* 4H-SZn, As_{Zn} defect (site 2 of 2), substitution level 1/16: PBEsol+D3 total magnetic moment per cell 1 μ_B, maximum local spin moment 0.245 μ_B